First-principles data

crystal  space group  case  theory  result
Sr8MgIn2  Immm  Sn substituting for In, 1 in 6  r2SCAN+SOC  near-Fermi-level density of states (DOS, window half-width ≈ 0.4 eV) 0.790 states/eV per atom
Al1 As1 Zr4  P4/mcc, #124  (101) face, film thickness 8.4 Å  HSE06  near-Fermi-level density of states (DOS, window half-width ≈ 0.2 eV) 0.578 states/eV per atom
Bi1 Gd1 Pd1  -  (110) slab, thickness of about 12 Å, with substitution of the outermost Gd by La  r2SCAN  workfunction 3.17 eV
Rh1 Sc3  Pnma, #62  Ti-on-Sc substitution (Ti_Sc) (12-fold site), 1 in every 24 substituted  r2SCAN  near-Fermi-level density of states (DOS, window half-width ≈ 0.4 eV) 0.925 states/eV per atom